Computed values

When CsTaP2O8 in C2/m is calculated with DFT-HSE06, the formation energy is -2.66 eV per atom.
When Rh$_{2}$Pt in #164 is calculated with optB86b-vdW, the formation energy is -0.01 eV per atom.